First-principles data

We ran r²SCAN on Ag4Se5Sn in I4/m and found that its formation energy is -0.19 eV/atom.